## reaction Ru(cymene)(tmm)* + O* → Ru(cyclo[C(CH(CH3)2)CHCHC(CH2)CHCH])(tmm)* + OH* on Ru(0001) precovered with 7.5 O per nm², 1.59 nm² cell, cymene: p-cymene, tmm: trimethylenemethane
r2SCAN+rVV10//rev-vdW-DF2 results
remark: the same calculation in rev-vdW-DF2 missed its lab check on clean surfaces' barriers
activation barrier from the separately adsorbed reactants: 1.47 eV

## the reaction RhCl3* + H* → RhCl2* + HCl* on Rh(111) precovered with 11.9 H per nm², 1.01 nm² cell
r2SCAN+rVV10//rev-vdW-DF2 results
remark: the same calculation in rev-vdW-DF2 missed its lab check on clean surfaces' barriers; the barrier may be too high, as the path starts above the reactants' lowest state; the barrier may be too low, as DFT didn't follow the whole path; DFT didn't follow the whole path; the slab's lower magnetic state isn't used
activation barrier from the separately adsorbed reactants: 1.70 eV

## surface step Ir(CH2CHCH2)3* + O* → Ir(CH2CHCH2)2(CH2CHCH)* + OH* on the (100) face of iridium
rev-vdW-DF2 results
remark: this method missed its lab check; a lower path, on which other bonds change too, may exist
activation barrier from the separately adsorbed reactants: 0.33 eV

## reaction MoO2Br2* + SiH3* → MoO2Br* + SiH3Br* on tetragonal MoSi2(110) with a mixed Mo/Si termination
optB88-vdW//rev-vdW-DF2 results
remark: the same calculation in rev-vdW-DF2 missed its lab check; close to its periodic image, so may depend on the cell's size
activation barrier from the separately adsorbed reactants: 0.68 eV

## adsorbed RuCl4 reacting with adsorbed H to give adsorbed RuCl3 plus adsorbed HCl on the Al-terminated (100) surface of RuAl precovered with 16.7 H per nm², supercell area of 1.07 nm²
optB88-vdW//rev-vdW-DF2 results
remark: the same calculation in rev-vdW-DF2 missed its lab check on clean surfaces' barriers; the layer rearranges into a higher form than its reference, and a lower one may exist; it may split as it lands; the barrier may be too high, as the path starts above the reactants' lowest state; only an estimate, as no saddle converged; further bonds break past the saddle
activation barrier from the separately adsorbed reactants: 4.01 eV

## the reaction Ni(CH2CHCH2)(Cp)* + H* → Ni(Cp)* + CH3CHCH2* on Ni-terminated δ-Ni2Si(100) (axes b < a < c) precovered with 7.6 H per nm², 1.05 nm² cell
rev-vdW-DF2 results
remark: this method missed its lab check on clean surfaces' barriers; the layer rearranges into a higher form than its reference, and a lower one may exist; an adsorbate's ring lies on the surface, and has nearly left its metal; the barrier may be too low, as DFT didn't follow the whole path; DFT didn't follow the whole path
activation barrier from the separately adsorbed reactants: 0.75 eV

## the reaction H2* + I* → HI* + H* on Sc/Si-terminated ScSi(010) (axes c < a < b)
rev-vdW-DF2 results
remark: this method missed its lab check
activation barrier from the separately adsorbed reactants: 1.91 eV

## reaction Al(CH3CH(CH2)CH3)3Cl* + ZrCl3* → Al(CH3CH(CH2)CH3)2Cl* + Zr(CH3CH(CH2)CH3)Cl3* on Al-terminated D023-ZrAl3(110)
optB88-vdW//rev-vdW-DF2 results
remark: the same calculation in rev-vdW-DF2 missed its lab check
activation barrier from the separately adsorbed reactants: 0.64 eV

## the reaction HfCpCl3* + H* → HfCl3* + CpH* on Si-terminated HfSi(210) (axes b < c < a)
rev-vdW-DF2 results
remark: this method missed its lab check; only an estimate, as no saddle converged
activation barrier from the separately adsorbed reactants: 2.36 eV

## reaction WO2Cl2* + Si* → WO2Cl* + SiCl* on Si-terminated tetragonal WSi2(112) precovered with 12.9 O per nm², supercell area of 1.24 nm²
r2SCAN+rVV10//rev-vdW-DF2 results
remark: the same calculation in rev-vdW-DF2 missed its lab check on clean surfaces' barriers; the surface itself rearranges; an adsorbed state may be short-lived; it may split as it lands; the layer rearranges into a higher form than its reference, and a lower one may exist; the barrier may be far too high, as the path may not begin at the reactant's lowest pose; may include a further rebuilding of the surface; only an estimate, as no saddle converged
activation barrier from the separately adsorbed reactants: 3.07 eV

## reaction Ti(CH3)2Cp2* + H* → Ti(CH3)Cp2* + CH4* on Si-terminated C54-TiSi2(111) precovered with 13.2 H per nm², supercell area of 1.82 nm²
RPBE//rev-vdW-DF2 results
remark: the surface itself rearranges; the layer rearranges into a lower form than its reference; the layer has a lower arrangement that the search missed; the search may have missed a lower arrangement of the layer; may include a further rebuilding of the surface; only an estimate, as no saddle converged
activation barrier from the separately adsorbed reactants: 1.11 eV

## the reaction Ta(CH3)3Cl2* + H* → Ta(CH3)2Cl2* + CH4* on Si-terminated TaSi2(10-12) precovered with 13.8 H per nm², 1.53 nm² cell
RPBE//rev-vdW-DF2 results
remark: the surface itself rearranges; the layer rearranges into a higher form than its reference, and a lower one may exist
activation barrier from the separately adsorbed reactants: 1.76 eV